Computed values

Compound; Symmetry; Method; Electron effective mass m* [m₀]
La₂Te₄O₁₁; #15; r2SCAN; 2.30
C₈H₂₄AsInSi₂; #2; r2SCAN+rVV10; 0.55
LiEuPSe₄; #40; r2SCAN+rVV10; 0.90
FrRbVSe3; C2/m; r2SCAN+rVV10; 4.70